compound	space group	method	theoretical band gap [eV]
NaSbO2	C2/c	DFT-r2SCAN	1.78